We ran rev-vdW-DF2 on Cu3CdSn2O6 (space group P4mm) (remark: doubtful: a missing or small moment may come from starting with too little spin, or none) and found that its near-Fermi-level density of states (DOS, window half-width ≈ 0.4 eV) is 0.304 states/eV per atom. We ran HSE06 on Al4Zr5 (space group P6_3/mcm, no. 193) and found that its near-Fermi-level density of states (DOS, window half-width ≈ 0.4 eV) is 0.599 states/eV per atom. When Mn2Pd9Zr (space group P4/mmm, no. 123) (uniaxially strained by +2.4% along [100]) is calculated with WC, the near-Fermi-level density of states (DOS, window half-width ≈ 0.4 eV) is 0.735 states/eV per atom, the spin polarization near the Fermi level is 9.85 % and the highest spin moment of any atom is 3.841 μB. We ran vdW-DF2 on Nb3PtS8 (space group P-3m1) and found that its near-Fermi-level density of states (DOS, window half-width ≈ 0.4 eV) is 0.515 states/eV per atom. When LaTiNi (space group Pnma) is calculated with r2SCAN, the near-Fermi-level density of states (DOS, window half-width ≈ 0.4 eV) is 0.973 states/eV per atom, the Voigt–Reuss–Hill shear modulus is 18.45 GPa, the Young's modulus (Voigt–Reuss–Hill average) is 51.06 GPa, the Poisson's ratio (Hill) is 0.384, the longitudinal sound speed in the polycrystalline material is 3.845 km/s and the speed of sound (shear waves, polycrystal) is 1.671 km/s. We ran PBEsol on In4Se8Sn (space group R3m, no. 160) (uniaxially strained by +1.5% along [1-100]) and found that its near-Fermi-level density of states (DOS, window half-width ≈ 0.4 eV) is 0.377 states/eV per atom, its energy relative to the unstrained structure is 0.560 meV/atom and its uniaxial stress (tension positive) is 0.454 GPa. When MoN6W5 (space group P3m1, no. 156) is calculated with r2SCAN, the near-Fermi-level density of states (DOS, window half-width ≈ 0.4 eV) is 0.647 states/eV per atom. We ran MVS on NbMn2Ga (space group Fm-3m) (spins alternating (001) planes) and found that its near-Fermi-level density of states (DOS, window half-width ≈ 0.4 eV) is 0.859 states/eV per atom and its highest spin moment of any atom is 2.729 μB. We ran PBEsol on Al2BN2P (space group P3m1, no. 156) and found that its near-Fermi-level density of states (DOS, window half-width ≈ 0.4 eV) is 0.173 states/eV per atom. We ran r2SCAN on Pb3Au2Zn2P4 (space group P-3m1) and found that its near-Fermi-level density of states (DOS, window half-width ≈ 0.4 eV) is 0.179 states/eV per atom. We ran PBEsol on Au2CrPt9 (space group P4/mmm, no. 123) (remark: doubtful) and found that its near-Fermi-level density of states (DOS, window half-width ≈ 0.4 eV) is 1.137 states/eV per atom and its highest spin moment of any atom is 2.342 μB. We ran rMS-RPBEl on CN3Nb4Ru4 (space group I4mm, no. 107) and found that its near-Fermi-level density of states (DOS, window half-width ≈ 0.4 eV) is 0.612 states/eV per atom. We ran r2SCAN on Cr2HfN5Ti2 (space group R3m, no. 160) (ordering with R3m symmetry, 20% of pairs unlike) and found that its near-Fermi-level density of states (DOS, window half-width ≈ 0.4 eV) is 0.285 states/eV per atom, its spin polarization near the Fermi level is -7.37 %, its highest spin moment of any atom is 2.517 μB and its configurational energy (R-3m ordering taken as zero) is 5.518 meV/atom. We ran PBEsol on La2CuP2O (space group C2/m) and found that its near-Fermi-level density of states (DOS, window half-width ≈ 0.4 eV) is 0.122 states/eV per atom. When Sc4GeSe3 (space group Fmmm) is calculated with OFR2, the near-Fermi-level density of states (DOS, window half-width ≈ 0.4 eV) is 0.427 states/eV per atom. We ran LDA on Cr2Te2BrI (space group Pmm2) (no spin) and found that its near-Fermi-level density of states (DOS, window half-width ≈ 0.4 eV) is 1.669 states/eV per atom. We ran optB88-vdW on AlCaIrTi (space group P-42m, no. 111) (remark: doubtful) and found that its near-Fermi-level density of states (DOS, window half-width ≈ 0.4 eV) is 0.432 states/eV per atom. When AuCuIn8Ni2 (space group P422, no. 89) is calculated with optPBE-vdW, the near-Fermi-level density of states (DOS, window half-width ≈ 0.4 eV) is 0.466 states/eV per atom. We ran r2SCAN on InPt2Zr (space group Pm-3m, no. 221) and found that its near-Fermi-level density of states (DOS, window half-width ≈ 0.4 eV) is 0.404 states/eV per atom. We ran LDA on GeMn2 (space group P6_3/mmc, no. 194) (FM state) and found that its near-Fermi-level density of states (DOS, window half-width ≈ 0.4 eV) is 0.905 states/eV per atom, its spin polarization near the Fermi level is -16.63 % and its highest spin moment of any atom is 2.552 μB. We ran HSE06 on Cu2Ga3NiSc2Zr (space group Imm2, no. 44) and found that its near-Fermi-level density of states (DOS, window half-width ≈ 0.4 eV) is 0.341 states/eV per atom. When Ag5AuSn6 (space group P-3m1, no. 164) (with the lattice vectors of AuCu5Sn6) is calculated with PBEsol, the near-Fermi-level density of states (DOS, window half-width ≈ 0.4 eV) is 0.297 states/eV per atom. We ran LDA on C7GeSi4 (space group Amm2, no. 38) and found that its near-Fermi-level density of states (DOS, window half-width ≈ 0.4 eV) is 0.210 states/eV per atom. When Al4Co2Ni3Pt3 (space group Pm, no. 6) is calculated with r2SCAN, the near-Fermi-level density of states (DOS, window half-width ≈ 0.4 eV) is 0.573 states/eV per atom, the spin polarization near the Fermi level is -29.69 % and the highest spin moment of any atom is 1.830 μB.